According to DFT (PBEsol), orthorhombic Hf<sub>2</sub>IrNZr (space group #63) has an electronic density of states near the Fermi level (within about 0.2 eV) of 0.472 states/eV per atom, a Hill-averaged shear modulus G<sub>H</sub> of 90.97 GPa, a Hill Young's modulus E<sub>H</sub> of 236.6 GPa, a Poisson's ratio (Hill) of 0.301, an isotropic aggregate V<sub>P</sub> of 4.868 km s⁻¹ and a polycrystalline transverse sound velocity of 2.599 km s⁻¹.
At the DFT (PBEsol) level, a neutral Ag-site vacancy (V<sub>Ag</sub>) (site 3 of 5) in monoclinic Ag<sub>5</sub>Al<sub>4</sub>Cu (space group #6) (calculated in a cell of 40 atoms) shows an electronic density of states near the Fermi level (within about 0.4 eV) of 0.256 states/eV per atom.
According to DFT (r2SCAN), monoclinic Au<sub>3</sub>CaSn<sub>3</sub> (space group #11) has an a-axis length of 8.514 Å, a length of lattice vector b of 4.688 Å, a lattice parameter c of 9.287 Å, a mass per unit volume of 9.876 g/cm3, an average distance from each atom to its closest neighbor of 2.827 Å and a β (conventional cell) of 116.4 °.
According to DFT (r2SCAN), a (101)-oriented tetragonal Ag<sub>4</sub>CuLa<sub>5</sub> surface (space group #123) (thickness t = 7.2 Å) has an average distance from each atom to its closest neighbor of 2.994 Å, a distance between the top and bottom atomic planes of the slab of 6.235 Å and a shortest interatomic distance of 2.600 Å.
At the DFT (PBEsol) level, a (110)-oriented orthorhombic Hf<sub>3</sub>Ni<sub>2</sub>Ta surface (space group #42) (thickness t = 4.4 Å) shows a calculated band gap E<sub>g</sub> of 0.00 eV.
At the DFT (PBEsol) level, a (001)-oriented monoclinic Co<sub>2</sub>Ni<sub>4</sub>Pt<sub>3</sub> surface (space group #12) (thickness t = 11.1 Å) shows a work function of 5.15 eV.
At the DFT (r2SCAN) level, a (101)-oriented tetragonal Cu<sub>2</sub>Se<sub>4</sub>Si surface (space group #121) (thickness t = 14.2 Å) shows a work function of 5.69 eV.
At the DFT (r2SCAN) level, a Hf substitutional on Ti (Hf<sub>Ti</sub>) in monoclinic Al<sub>2</sub>CuTi (space group #8) (site fraction 1/9) shows an a-axis length of 4.854 Å, a length of lattice vector b of 2.804 Å, a lattice parameter c of 9.050 Å, a doped-site bond distance d<sub>avg</sub>, averaged over the 12 nearest neighbours of 2.839 Å and a lattice volume change on a per-atom basis of 1.062 %.
At the WC level, a (110)-oriented tetragonal BiGaSn<sub>2</sub> surface (space group #122) (thickness t = 4.5 Å) shows a work function of 4.03 eV.
At the r²SCAN+D3(BJ)-ATM level, a Ge substitutional on As (Ge<sub>As</sub>) in rhombohedral As<sub>3</sub>CS<sub>3</sub>Sc<sub>8</sub> (space group #166) (site fraction 1/6) (remark: doubtful: it includes the strain energy of another functional's geometry) shows an energy of substitution of 1.50 eV.
According to PET-OMat-S+D3(BJ) (machine-learned potential), Bi substituting for Cd in Mg2CdZnS4 (space group I-42m) (1 in 4) has an energy of substitution of 2.08 eV.
At the DFT (PBEsol) level, tetragonal Nb<sub>8</sub>W (space group #139) (remark: without LO-TO splitting) shows a highest phonon wavenumber at q = 0 (without LO–TO splitting) of 205 cm⁻¹.
According to DFT (r2SCAN), Ba3AlSb2SO8 (space group P-1) (close pair) has an electronic density of states near the Fermi level (within about 0.4 eV) of 0.090 states/eV per atom.
At the DFT (r2SCAN) level, a Li substitutional on Ag (Li<sub>Ag</sub>) in tetragonal Ag<sub>2</sub>Si<sub>2</sub>Yb (space group #139) (site fraction 1/10) (remark: doubtful: the average over energy may be far from the value at the Fermi level itself, and can even change the other way) shows an electronic density of states near the Fermi level (within about 0.4 eV) of 2.385 states/eV per atom.
At the PET-OMat-S+D3(BJ) (machine-learned potential) level, neutral interstitial H (H<sub>i</sub>) in wurtzite cadmium telluride (in the tellurium-rich limit, using a cell of 36 atoms) shows a ΔE<sub>f</sub> of 1.35 eV.
According to r²SCAN+SOC, a neutral Y antisite on the Sc site (Y<sub>Sc</sub>) in tetragonal CuScY (space group #107) (27-atom supercell, referenced to the pure elements) (remark: doubtful: it includes the strain energy of another functional's geometry) has a ΔE<sub>f</sub> of 0.11 eV.
At the r²SCAN+rVV10 level, neutral interstitial O (O<sub>i</sub>) in tetragonal BNi<sub>2</sub>RhSc (space group #123) (calculated in a cell of 30 atoms) shows an electronic density of states near the Fermi level (within about 0.4 eV) of 0.489 states/eV per atom.
According to DFT (r2SCAN), a neutral Cu antisite on the Au site (Cu<sub>Au</sub>) (site 2 of 7) in orthorhombic Au<sub>14</sub>CuGe (space group #38) (32-atom supercell, referenced to the pure elements) has a ΔE<sub>f</sub> of 0.11 eV.
According to TASK, a Cl substitutional on P (Cl<sub>P</sub>) in tetragonal MgPPt<sub>5</sub> (space group #123) (site fraction 1/4) has an electronic density of states near the Fermi level (within about 0.4 eV) of 0.388 states/eV per atom.
According to hybrid DFT (HSE06), a neutral O-site vacancy (V<sub>O</sub>) (site 1 of 3) in monoclinic FFeO<sub>3</sub>Te (space group #14) (48-atom supercell, referenced to the pure elements) (remark: not the ground state; doubtful: it includes the strain energy of another functional's geometry) has a ΔE<sub>f</sub> of 3.22 eV.
According to DFT (PBEsol), a neutral I-site vacancy (V<sub>I</sub>) (site 1 of 3) in orthorhombic I<sub>5</sub>In<sub>4</sub>Tl (space group #71) (calculated in a cell of 30 atoms) (remark: doubtful: the moment doesn't fit the electron count, so bands are partly filled on this k-mesh) has a calculated largest E<sub>g</sub> near the Fermi energy of 0.846 eV and a calculated electronic gap between occupied and empty levels of 0.000 eV.
According to MACE-MPA-0 (machine-learned potential), a neutral Ni-on-Ge antisite (next to 6 Ni and 3 Ta) in TaNiGe (space group P-62m) (27-atom cell, from the pure elements) has a ΔE<sub>f</sub> of 0.09 eV.
According to PET-MAD-S 1.6 (machine-learned potential), monoclinic Au<sub>7</sub>Ca<sub>3</sub>Pd<sub>2</sub> (space group #12) has a Hill-averaged shear modulus G<sub>H</sub> of 30.06 GPa, a Hill Young's modulus E<sub>H</sub> of 82.10 GPa, a Poisson's ratio (Hill) of 0.365, an isotropic aggregate V<sub>P</sub> of 3.489 km s⁻¹, a polycrystalline transverse sound velocity of 1.606 km s⁻¹ and a Debye temperature from elastic wave velocities of 197.4 K.
At the DFT-LDA level, a (001) film of Rh3Ni4 (about 12 Å thick ({100} on the underlying cubic axes), with Ru for the outermost Rh) shows an electronic density of states near the Fermi level (within about 0.2 eV) of 1.805 states/eV per atom, a spin polarisation in the vicinity of the Fermi level of -17.40 % and a highest spin moment of any atom of 0.543 μB.
According to r²SCAN+SOC, a neutral Tl-site vacancy (V<sub>Tl</sub>) in monoclinic La<sub>2</sub>NaTe<sub>4</sub>Tl (space group #10) (32-atom supercell, referenced to the pure elements) (remark: doubtful: it includes the strain energy of another functional's geometry) has a ΔE<sub>f</sub> of 1.43 eV.
At the rev-vdW-DF2 level, monoclinic BrF<sub>2</sub>GeNa (space group #11) shows an electron band mass of 0.77 m0.
At the DFT (r2SCAN) level, a neutral Al antisite on the Co site (Al<sub>Co</sub>) (8-fold site) in tetragonal Al<sub>5</sub>Co<sub>3</sub>Ru<sub>2</sub> (space group #123) (calculated in a cell of 40 atoms) (remark: doubtful) shows an electronic density of states near the Fermi level (within about 0.4 eV) of 0.383 states/eV per atom, a spin polarisation in the vicinity of the Fermi level of 6.75 %, a net μ<sub>spin</sub> per cell of 0.699 μB and a highest spin moment of any atom of 0.707 μB.
At the hybrid DFT (HSE06) level, orthorhombic AsGeMgP (space group #24) shows an orientationally averaged effective hole mass (harmonic average) of 0.261 m0.
At the SevenNet-l3i5+D3(BJ) (machine-learned potential) level, tetragonal ThNI (thorium nitride iodide) (space group #129) shows a cell volume per atom of 25.6 Å³/atom.
At the DFT (r2SCAN) level, a (010)-oriented orthorhombic CoMoNbTi surface (space group #44) (thickness t = 8.5 Å) shows an average distance from each atom to its closest neighbor of 2.532 Å, a distance between the top and bottom atomic planes of the slab of 6.424 Å and a shortest interatomic distance of 2.411 Å.
At the RS-DDH level, Mg2HfO4 (space group Fd-3m) shows a calculated largest E<sub>g</sub> near the Fermi energy of 7.087 eV and a calculated electronic gap between occupied and empty levels of 7.087 eV.
At the hybrid DFT (HSE06) level, a neutral Nb-on-Co antisite in NbCo4Ni (space group F-43m) (24-atom cell, from the pure elements) (remark: doubtful: it includes the strain energy of another functional's geometry) shows a ΔE<sub>f</sub> of 0.82 eV.